Simulation summary

an O vacancy near the interface of SiO₂ on Si-strained Si₀.₇₅Ge₀.₂₅(001) (0.1 Å into the amorphous SiO2 from interface 1, total charge 0, reaction: Si-Si + H2 → Si-H + H-Si) was studied in r²SCAN+rVV10 (remark: one path at one site in one model; not checked against measurements), where its energy of the reaction-path starting point relative to the neutral site and H₂ at infinite separation equals 0.15 eV, its ETS − E(site⁰) − E(H₂, gas) equals 2.33 eV and its FS energy referenced to the separated reactants, neutral site and gas-phase H₂ equals -0.34 eV.
the gas-phase dissociation YCl2(SMe) → YCl2 + SMe was studied in ωB97M-V//ωB97X-D3(BJ) (remark: not checked against measurements), where its ΔE_diss(0 K) equals 3.77 eV.
Within HSE06 hybrid DFT, O in an interstitial position in 4H-carborundum (P6₃mc) (4H polytype, charge +1, spin 1/2, about Cs symmetry, nucleus: Si with 4 C at 1.86 to 1.89 Å, 4.41 Å from the atom with the most spin, mean of 2 alike) (remark: the isotropic part lacks core polarization) is found to have a smallest-magnitude principal value of the ²⁹Si hyperfine tensor of -9.97 MHz, a ²⁹Si principal hyperfine coupling constant (intermediate in magnitude) of -10.1 MHz and a largest-magnitude principal component of A(²⁹Si) of -14.4 MHz.
Within HSE06 on r²SCAN geometries, an In atom (bonded to 6 O; 3.94 Å from the defect) at an O vacancy holding one H (charge -1; as H on metal; the missing O was bonded to 3 In; nearest metals In at 2.1 Å, In at 2.4 Å, In at 2.5 Å, In at 3.2 Å and In at 3.6 Å) in amorphous In2O3 (remark: such values missed their lab check, which had only other elements; a learned potential made the glass; it may ionize in a larger cell; metals trap two of the electrons, and in HSE06 such forms are almost never as stable as charge +1; includes a lasting rearrangement of the glass; the sign means little, as η is near 1) is found to have a ¹¹⁵In quadrupole coupling C_Q (eQV_zz/h) of -169 MHz.
Within HSE06 (relaxed in HSE06), F on O's site in amorphous InGaZnO4 (cooled at 3 K/ps) (at an O site originally bonded to In at 2.06 Å, In at 2.09 Å, In at 2.10 Å) (remark: a learned potential made the glass; not checked against measurements; one site in one model) is found to have an energy of the oxygen vacancy filling reaction with half a molecule of F₂ (defect charge 0 unfilled and +1 filled, Fermi level at the conduction band minimum, negative if favoured) of -4.19 eV and an energy of the oxygen vacancy filling reaction with half a molecule of F₂ (defect charge +2 unfilled and +1 filled, Fermi level at the conduction band minimum, negative if favoured) of -5.07 eV.
Re3N (P-6m2) (averaged over orientations, single crystal with fully diffuse surfaces) was studied in PBEsol + a Boltzmann size-effect model (remark: not checked against measurements; its bulk resistivity comes from a calculation that missed its lab check), where its square-wire resistivity at 295 K and 5 nm linewidth equals 31.6 micro-ohm cm, its square-wire resistivity at 295 K and 10 nm linewidth equals 22.3 micro-ohm cm, its square-wire resistivity at 295 K and 20 nm linewidth equals 17.7 micro-ohm cm and its square-wire resistivity at 295 K and 50 nm linewidth equals 15.1 micro-ohm cm.
the gas-phase electron-impact dissociative ionization e + B(GeH₃)Cl₂ → BCl₂⁺ + GeH₃ + 2e was studied in B2GP-PLYP-D3(BJ)//ωB97X-D3(BJ) (remark: not checked against measurements), where its thermochemical threshold at 0 K equals 10.77 eV.
GeTe (R3m) (polar rhombohedral structure, in tension along [0001], other stresses relaxed) was studied in HSE06 on r²SCAN geometries (remark: the same calculation in r2SCAN missed its lab check; a rough estimate, from a coarse k-mesh; the functionals may not fail in the same way), where its ideal tensile strength estimated at the r2SCAN peak strain equals 1.50 GPa.
Within HSE06 hybrid DFT, C in an interstitial position in β-gallia (in its lowest form at each charge) (remark: not checked against measurements) is found to have an Ω_rel at q = 0 of 13.4 Å³, a slope of the defect formation energy versus biaxial strain in the (001) plane (tensile positive) for charge state 0 of -188 meV/% and a strain coefficient of the formation energy for uniaxial stress along [100], tension positive, charge state q = 0 of -27 meV/%.
Within RPBE on r²SCAN geometries, substitutional Pd on the Al sublattice at an anti-phase boundary on (110) in NiAl (nickel monoaluminide) (Pm-3m) (with a shift of 1/2[1-11], after sliding sideways from the ideal structure) (remark: not checked against measurements; the reference site may not be converged) is found to have an E_seg at the site nearest the fault plane, negative for binding of -0.224 eV.
Within detailed balance with unit sticking on RPBE//rev-vdW-DF2, CO(ads) on Ni(111) (remark: the same calculation in rev-vdW-DF2 missed its lab check on binding energies) is found to have a log10 k_des (s⁻¹) at 200 °C of 1.0, a log10 k_des (s⁻¹) at 300 °C of 3.6 and a log10 k_des (s⁻¹) at 400 °C of 5.4.
the reaction SiH3OC(CH3)(CHC(CH3)(O))* → acac* + SiH3* on Co/Si-terminated CoSi(100) (acac: acetylacetonate) was studied in rev-vdW-DF2 (remark: this method missed its lab check; it probably has a faster way to split), where its transition-state energy referenced to the vapor-phase reactant equals -1.82 eV.
O2 adsorbed on Ge(100)-(2×1), with one Cl on each dimer atom (coverage 0.78 per nm², intact) was studied in HSE06-D3//r²SCAN+rVV10 (remark: not checked against measurements; distant slab atoms move, so it may depend on the cell's size; at best metastable, as a reacted form is lower in r2SCAN+rVV10; a bond of the surface opens), where its adsorption energy, negative when adsorption is favourable equals -0.02 eV.
Within LC-ωPBE-D3(BJ)/SMD//B3LYP-D4, the aqueous cleavage of the Si-N bond of Si(OPO(OH)2)(OH)2-NHSiH3 (a cluster model of nitride in phosphoric acid) by acid hydrolysis with H3O⁺ (3 further explicit waters, etchant at 1 mol/L, associative path) (remark: this method missed its lab check) is found to have a G(product complex) − G(separated reactants) at 25 °C of -49.0 kJ/mol.
tetragonal (P42/nmc) HfO2 with Si on 3.12% of the cation sites and uncompensated vacancies on 1.56% of the O sites (stress-free, one quasi-random Hf31SiO63 cell) was studied in r2SCAN meta-GGA (remark: not checked against measurements; the tetragonal cell has distorted in this method), where its shortest axis of the pseudocubic unit cell equals 5.050 Å, its length of the middle pseudocubic axis equals 5.068 Å and its max(apc, bpc, cpc) equals 5.203 Å.
interstitial O in amorphous In-Ga-Zn oxide (In:Ga:Zn = 2:1:1) (at a site where it rests at charge 0 as a peroxide ion, with O bonded to Zn at 2.06 Å, In at 2.18 Å, In at 2.40 Å, and O bonded to In at 2.16 Å, In at 2.19 Å, Zn at 2.28 Å) was studied in HISS (remark: a learned potential made the glass; not checked against measurements, and a related check on crystals missed; a single hole may be bound too weakly; one site in one model), where its effective U of the defect equals -0.70 eV.